Computed values

Compound; Symmetry; System; Method; Result; experimental value
WMoS₃Te; P3m1; -1.5% biaxial strain in the (0001) plane; PBE+D3(BJ); "a 3.186 Å; lattice constant c 12.53 Å; volumetric mass density 7.594 g/cm3; average nearest-neighbor distance 2.454 Å; shortest S–X distance (X in the first shell) 2.397 Å; longest S–X distance (X = first-shell neighbor) 2.409 Å"; -
MoVS₄ (molybdenum vanadium sulfide); P6̄m2; +3% biaxial strain in the (0001) plane; PBE+D3(BJ); "a 3.238 Å; lattice constant c 11.70 Å; volumetric mass density 4.301 g/cm3; average nearest-neighbor distance 2.394 Å; shortest V–X distance (X in the first shell) 2.369 Å; longest V–X distance (X = first-shell neighbor) 2.369 Å"; -
dhcp aluminium; -; +2% biaxial strain in the (0001) plane; DFT (PBE); "a 2.911 Å; lattice constant c 9.250 Å; volumetric mass density 2.641 g/cm3; average nearest-neighbor distance 2.859 Å; shortest Al–X distance (X in the first shell) 2.859 Å; longest Al–X distance (X = first-shell neighbor) 2.911 Å"; unstrained Al (Fm-3m): density = 2.699 g/cm³ (298 K, hard drawn)
Cs2TaNbO6; Pmm2; -3.6% biaxial strain in the (001) plane; r2SCAN meta-GGA; "a 3.694 Å; b 7.391 Å; lattice constant c 6.458 Å; volumetric mass density 5.987 g/cm3; average nearest-neighbor distance 2.104 Å; shortest Nb–X distance (X in the first shell) 1.794 Å"; -